PBE+D3(BJ) gives a neutral Ge-on-C antisite in Ge2CO2 (I-4m2) (under -0.5% of biaxial strain in the (001) plane (on the ordered crystal's own axes), 25-atom cell, from the pure elements) a defect formation enthalpy ΔH_f of 3.19 eV.
DFT-PBE gives the V_Zn^{0} defect (site 2 of 2) in trigonal CdMg3O6Zn2 (P3m1, trigonal) (36-atom cell, from the pure elements) a defect formation enthalpy ΔH_f of 5.13 eV.
SevenNet-l3i5 (machine-learned potential) predicts that a neutral Si interstitial in CoNiSi4 (P-1) (36-atom cell, from the pure elements) has a defect formation enthalpy ΔH_f of 2.97 eV.
DFT-PBEsol gives the Y_Sc^{0} defect in monoclinic AlGaN4ScY (Pm, monoclinic) (32-atom cell, from the pure elements) a defect formation enthalpy ΔH_f of 0.46 eV.
PBE+D3 gives the Sb_Bi^{0} defect (site 4 of 4) in trigonal Bi2SbTe3 (P3m1, trigonal) (36-atom cell, from the pure elements) (remark: doubtful: it includes the strain energy of another functional's geometry) a defect formation enthalpy ΔH_f of 0.00 eV.
PET-OMat-S (machine-learned potential) predicts that the V_In^{0} defect in CuPt-type In0.5Ga0.5P (28-atom cell, from the pure elements) has a defect formation enthalpy ΔH_f of 3.70 eV.
PET-OMat-S (machine-learned potential) gives the V_N^{0} defect (site 4 of 4) in trigonal N4Sn3 (P31c, trigonal) (28-atom cell, Sn-rich) a defect formation enthalpy ΔH_f of 1.36 eV.
MACE-MPA-0 (machine-learned potential) predicts that a neutral Al vacancy (site 1 of 3) in Ti6GaAl5 (C2/m) (36-atom cell, from the pure elements) has a defect formation enthalpy ΔH_f of 2.61 eV.
WC gives the V_Ga^{0} defect in CuPt-ordered In0.5Ga0.5Sb (R3m, rhombohedral) (28-atom cell, from the pure elements) (remark: doubtful: it includes the strain energy of another functional's geometry) a defect formation enthalpy ΔH_f of 1.94 eV.
DFT-PBEsol gives the Nb_V^{0} defect in orthorhombic N2NbV (Pmma, orthorhombic) (32-atom cell, from the pure elements) (remark: doubtful: it includes the strain energy of another functional's geometry) a defect formation enthalpy ΔH_f of -0.31 eV.
MS2 predicts that the V_Si^{0} defect (next to 4 Si) in orthorhombic ordered Ge0.375Si0.625 (Amm2, orthorhombic) (under +4.5% of biaxial strain in the (001) plane, 32-atom cell, Ge-rich) (remark: doubtful: it includes the strain energy of another functional's geometry) has a defect formation enthalpy ΔH_f of 4.37 eV.
DFT (r2SCAN) predicts that the V_S^{0} defect (next to 1 Mo and 2 Re) in a sheet of MoNbReS6 (27-atom cell, from the pure elements) has a defect formation enthalpy ΔH_f of 2.89 eV.